With HSE06 hybrid DFT, we obtain for CsCuC$_{2}$ [P4$_{2}$/mmc] (ε = +1.5% along [110], all other strain components zero) a calculated electronic band gap of 2.92 eV.

With r2SCAN meta-GGA, we obtain for K$_{2}$PdO$_{3}$ [C2/m] a calculated electronic band gap of 0.88 eV.